Ir4Cu3O12 in Im-3, gold incorporated on the copper sublattice, 1 of 6 replaced | r2SCAN | lattice constant a: 7.401 Å | mean distance from the doped site to its 4 nearest neighbours: 1.964 Å | change in volume per atom: 1.670 %
Ga2PAs in R3, Hg substituting for Ga (site 3 of 4), 6.25% Hg | r2SCAN | lattice constant a: 9.637 Å | lattice constant c: 11.89 Å | mean distance from the doped site to its 4 nearest neighbours: 2.589 Å | change in volume per atom: 0.944 %
SbSI in C2/m | r2SCAN+D3(BJ) | lattice constant a: 12.67 Å | lattice constant b: 4.074 Å | lattice constant c: 8.916 Å
Ti2Rh in I4/mmm, silicon incorporated on the titanium sublattice, 1 of 18 replaced | r2SCAN | lattice constant a: 3.031 Å | lattice constant c: 9.811 Å | mean distance from the doped site to its 14 nearest neighbours: 2.863 Å | change in volume per atom: -1.192 %
MgLaAg2 in P63/mmc, gold incorporated on the silver sublattice, 1 of 16 replaced | r2SCAN | lattice constant a: 4.849 Å | lattice constant c: 9.421 Å | mean distance from the doped site to its 11 nearest neighbours: 3.100 Å | change in volume per atom: -0.168 %
Al2TeSe4 in I4/m, chlorine incorporated on the selenium sublattice, 1 of 16 replaced | r2SCAN | lattice constant a: 7.784 Å | lattice constant c: 6.315 Å | mean distance from the doped site to its 2 nearest neighbours: 2.302 Å | change in volume per atom: 1.718 %
Cs2Li3At5 in C2/m | HSE06 | lattice constant a: 17.27 Å | lattice constant b: 4.862 Å | lattice constant c: 11.33 Å | density: 5.158 g/cm³ | mean distance to the nearest neighbour: 3.087 Å | β of the conventional cell: 115.2 °
Zr2Ni3Sn2 in R3m | r2SCAN | lattice constant a: 4.375 Å | lattice constant c: 21.55 Å | density: 8.314 g/cm³ | mean distance to the nearest neighbour: 2.647 Å | shortest distance between two atoms: 2.613 Å
PtNi2CuAl4 in P4mm, Cd substituting for Al (next to 6 Al and 8 Ni), 1 in 16 | r2SCAN | lattice constant a: 2.977 Å | lattice constant c: 11.64 Å | mean distance from the doped site to its 14 nearest neighbours: 2.752 Å | change in volume per atom: 1.566 %
graphite (C) in P63/mmc, Co substituting for C (site 1 of 2), 2.08% Co | rev-vdW-DF2 | lattice constant a: 2.490 Å | lattice constant c: 6.649 Å | mean distance from the doped site to its 3 nearest neighbours: 1.674 Å | change in volume per atom: 2.494 %
2H-TaSe2 in P63/mmc, Ge substituting for Ta, 1 in 8 | r2SCAN+D3(BJ) | lattice constant a: 3.480 Å | lattice constant c: 12.96 Å | mean distance from the doped site to its 6 nearest neighbours: 2.671 Å | change in volume per atom: 1.732 %
Sn3Ge8Si in Pmm2 | r2SCAN | lattice constant a: 4.140 Å | lattice constant b: 4.163 Å | lattice constant c: 17.75 Å
Au2ZnAt4 in P-42m | r2SCAN | lattice constant a: 6.590 Å | lattice constant c: 6.142 Å
Hf8CN4 in R-3m, tungsten incorporated on the hafnium sublattice (3-fold site), 1 of 32 replaced | r2SCAN | lattice constant a: 6.397 Å | lattice constant c: 15.75 Å | mean distance from the doped site to its 3 nearest neighbours: 2.219 Å | change in volume per atom: -0.699 %
Rb2LiInF6 in Fm-3m, K substituting for Rb, 1 in 8 | r2SCAN | lattice constant a: 8.361 Å | mean distance from the doped site to its 12 nearest neighbours: 2.924 Å | change in volume per atom: -0.727 %
KYTe2 in R-3m | r2SCAN | lattice constant a: 4.492 Å | lattice constant c: 24.52 Å | density: 4.455 g/cm³ | mean distance to the nearest neighbour: 3.210 Å | shortest distance between two atoms: 3.109 Å